DFT results

Cu<sub>2</sub>CdCl<sub>4</sub> (I-42m, no. 121) (at the lattice parameters of Cu<sub>2</sub>ZnCl<sub>4</sub>) was studied in HSE06, where its theoretical energy band gap equals 2.57 eV.

Ge<sub>7</sub>Si<sub>4</sub>C<sub>3</sub> (R3m, no. 160) (under biaxial strain of +0.8% in the (0001) plane) was studied in r²SCAN, where its theoretical energy band gap equals 0.00 eV.

LaYSbBi (R3m, no. 160) was studied in WC, where its theoretical energy band gap equals 0.00 eV.

Within CAM-B3LYP, C31H19N3 (Cc) (-1% biaxial strain in the (001) plane) is found to have a theoretical energy band gap of 6.00 eV.

Within PBEsol, Ca4Hf3O10 (I4/mmm) is found to have a theoretical energy band gap of 3.46 eV.

Within evGW@r2SCAN, Zr4Pt4SnGeSi2 (Pm) (+2.4% uniaxial strain along [001], other dimensions held) is found to have a theoretical energy band gap of 1.43 eV.

Within RS-DDH, CH7F5N6O2S (P-1) is found to have a theoretical energy band gap of 7.44 eV.

Sc<sub>4</sub>GeTe<sub>3</sub> (Pm-3m, no. 221) (under biaxial strain of +2% in the (001) plane) was studied in HSEsol, where its theoretical energy band gap equals 0.00 eV.